First-principles data

r2SCAN+U and HSE06 gives AgNi2RuO6 (R3, #146) an elastic constant (C11) of 269 GPa, an elastic constant (C12) of 139 GPa, an elastic constant (C13) of 124 GPa, an elastic constant (C33) of 233 GPa, an elastic constant (C44) of 75.0 GPa and an elastic constant (C14) of 0.1 GPa. r2SCAN+rVV10 and r2SCAN predicts that Ag3NbS4 (P-43m, #215) has an elastic constant (C11) of 59.4 GPa, an elastic constant (C12) of 10.6 GPa and an elastic constant (C44) of 6.4 GPa. r2SCAN predicts that RbBe2F5 (C2, #5) has an elastic constant (C11) of 57.5 GPa, an elastic constant (C12) of 14.6 GPa, an elastic constant (C13) of 16.2 GPa, an elastic constant (C22) of 40.1 GPa, an elastic constant (C23) of 9.1 GPa and an elastic constant (C33) of 27.4 GPa. r2SCAN predicts that GeB4O7 (Pmn2_1, #31) has an elastic constant (C44) of 103 GPa, an elastic constant (C55) of 119 GPa and an elastic constant (C66) of 130 GPa.